Task: estimate the transition-state theory with Eckart tunneling on ωB97M-V//ωB97X-D3(BJ) result for the gas-phase proton-transfer reaction SiHCl3 + H2O2 → SiCl3OOH + H2 (remark: this method missed its lab check on rates).
Answer: log₁₀ reaction probability per collision (100 °C, high-pressure limit) -23.9, log₁₀ reaction probability per collision (200 °C, high-pressure limit) -20.1, log₁₀ reaction probability per collision (300 °C, high-pressure limit) -17.5 and log₁₀ reaction probability per collision (400 °C, high-pressure limit) -15.6

Q: What does r²SCAN-D4/SMD//B3LYP-D4 with no outer waters give for the aqueous conversion of [Co(C2H3O3)(H2O)4]⁺ (octahedral, quartet, ligand bound by 1 alcohol OH and 1 carboxyl O, protonated at coordinated alcohol O) to [Co(C2H3O3)(H2O)3]⁺ (trigonal bipyramidal, quartet, ligand bound by 1 alcohol OH and 1 carboxyl O, protonated at coordinated alcohol O) (balanced by liquid water; ligand, in any protonation state: glycolate) (remark: not checked against measurements)?
A: The standard-state Gibbs free energy change (25 °C) is 17.3 kJ/mol.

Q: What does PBEsol ΔSCF on r²SCAN+rVV10 geometries give for a C atom (bonded to 3 H and Ga) of intact adsorbed GaMe3 on clean C54 TiSi2(001) surface (coverage 0.64 × 10¹⁴ cm⁻²) (remark: its lab check passed, but had no case like this; the thin slab distorts; the surface is metastable, as it has a lower form; at best metastable, as a reacted form is lower)?
A: The C 1s binding energy (referenced to the Fermi level, calibrated to one measured line) is 283.62 eV.

Q: What does r2SCAN give for heavily hydrogen-doped β-Ga2O3 (C2/m) with dopants occupying 5.56% of the oxygen sites (3.2×10²¹ atoms/cm³) (dopants: neutral and periodic, site neighbors: 3 Ga (1 tetrahedral), lattice: undoped r2SCAN, site symmetry: m, SOC: off) (remark: not checked against measurements)?
A: The calculated Eg (undoped host) is 2.965 eV.

Q: What does r2SCAN give for O-site N with added H close to the a-HfO2/a-InGaZn4O7 interface (6.7 Å deep in a-InGaZn4O7, measured from interface 1) (remark: one site in one model; not checked against measurements)?
A: The binding energy of H relative to a free H atom (positive if bound), charge state 0 before and after binding is 4.35 eV and the binding energy with respect to atomic H (positive = exothermic binding) at EF = EC of amorphous InGaZn4O7 is 3.78 eV.

Q: What does RPBE + harmonic transition-state theory on rescaled r²SCAN geometries and vibrations give for interstitial F diffusion in tetragonal TiAl3 (titanium trialuminide) (I4/mmm, No. 139) (transport along [001], the axis of lowest mobility) (remark: not checked against measurements)?
A: The log10 of the diffusion coefficient in m²/s at 100 °C is -14.7, the log10 of the diffusion coefficient in m²/s at 400 °C is -11.0, the log10 of the diffusion coefficient in m²/s at 800 °C is -9.3, the Arrhenius activation energy Ea of diffusion at 400 °C is 0.62 eV and the log10 D0 (D0 in m²/s, T = 400 °C) is -6.4.

Task: estimate the RPBE result for O at an interstitial site (O_i) in cubic LuAl2 (Fd-3m, No. 227) (remark: not checked against measurements).
Answer: formation energy relative to the most stable O site in the extreme Al-rich limit, where a native defect has zero formation energy 0.00 eV, formation energy relative to the most stable O site in the extreme Lu-rich limit, where a native defect has zero formation energy 0.00 eV and formation energy above that of the most favorable O site, for chemical potentials at the middle of their allowed range 0.00 eV

Task: estimate the HISS result for V_N near the interface of coherently strained Al0.25Ga0.75N on GaN(0001) (6.2 Å into the GaN from interface 2, the N face, (000-1), of GaN against Al0.25Ga0.75N, at a site bonded to 4 Ga, Fermi level at the VBM of GaN, against N2 molecules) (remark: one site in one model; not checked against measurements).
Answer: formation energy (q = +3) -0.68 eV, formation energy (q = +2) 0.24 eV, formation energy (q = +1) 1.10 eV, formation energy (q = 0) 4.72 eV and formation energy (q = -1) 8.39 eV

Q: What does r²SCAN+rVV10 give for ZrO2:Ba (3.12 cat%) in the monoclinic P21/c phase with compensating V_O on 1.56% of sites (0% biaxial strain relative to the polar phase's (001) plane, lowest-energy orientation for this phase, one Zr31BaO63 SQS cell)?
A: The average Bader charge per Ba atom is 1.54 e, the average Bader charge per Zr atom is 2.68 e and the average Bader charge per O atom is -1.34 e.

Task: estimate the HSE06 ΔSCF result for a Ga atom (bonded to 3 As at 2.57 to 2.81 Å; 2.7 Å from the defect's centre; 2.4 Å into the In0.5Ga0.5As from the interface) at O on As's site with added H (charge 0; 4.4 Å into the In0.5Ga0.5As from the interface) in a stack of Al2O3 on As-terminated In0.5Ga0.5As(001) (remark: atoms' shifts narrowly missed their lab check; one small model of the interface; the alloy is an ordered stand-in).
Answer: EB(Ga 2p) − ⟨EB⟩(Ga 2p inside defect-free In0.5Ga0.5As) -0.44 eV

Q: What does r²SCAN+rVV10 give for an inhibitor layer of 1,2,4-triazole (bound by triazole → C2H3N3*) on clean (0001) surface of ruthenium (1.57 nm² supercell, coverage of 0.6 molecules/nm²)?
A: The van der Waals surface coverage is 0.17, the maximum opening diameter is 9.6 Å and the average layer height above the surface, taken at the molecules' uppermost atoms is 3.6 Å.

Task: estimate the rev-vdW-DF2//r²SCAN+rVV10 result for the reaction O-H* + Hf(NO3)4 → O-Hf(NO3)3* + HNO3 on amorphous Al2O3 surface with an OH density of 7.2 nm⁻² (simulation cell cross-section 1.11 nm²) (remark: r2SCAN+rVV10 missed its lab check on barriers; includes a surface proton's move; one patch of a glass that a learned potential made; other bonds change too; the slab has a lower form).
Answer: Ea from the adsorbed state 0.99 eV